DFT results

| crystal | system | theory | remark | energy relative to 2 perovskite CaTiO3 + 1 rock-salt CaO [meV per formula unit] |
|---|---|---|---|---|
| Ruddlesden-Popper phase Ca3Ti2O7 | under stress-free conditions | r²SCAN+rVV10 | not checked against measurements | 139.4 |